Calculated properties

According to TASK, O_i near the a-SiO<sub>2</sub>/a-InGaZnO<sub>4</sub> interface (2.9 Å into the amorphous InGaZnO4 from interface 2, bonded to 2 O + 1 Zn at charge +2, bonded to 1 In + 1 Si + 2 Zn at charge -2) (remark: one site in one model; the glass itself may hold the carrier; includes a wider rearrangement of the stack; not converged with the cell's size; an unsure charge correction; its depth differs with its charge; the same calculation in HSE06 missed its lab check) has a (0/-2) charge transition level above the VBM of amorphous InGaZnO<sub>4</sub> of 0.82 eV. According to HISS, a-Al<sub>2</sub>O<sub>3</sub>/a-InGaZnO<sub>4</sub> interface with a nearby oxygen vacancy (2.0 Å into the amorphous Al2O3 from interface 1) (remark: one site in one model; a metastable level in HSE06; the same calculation in HSE06 missed its lab check) has a (+1/0) charge transition level above the VBM of amorphous InGaZnO<sub>4</sub> of 2.92 eV. According to HSE06, an O vacancy with added 2 H near the interface of amorphous HfO2 on amorphous InGaZnO4 (2.4 Å into the amorphous InGaZnO4 from interface 1) (remark: one site in one model; one charge is only metastable; the glass itself may hold the carrier; the passivant doesn't stay bonded at the defect; includes a wider rearrangement of the stack; this method missed its lab check) has a (+4/+2) charge transition level above the VBM of amorphous InGaZnO<sub>4</sub> of 3.10 eV.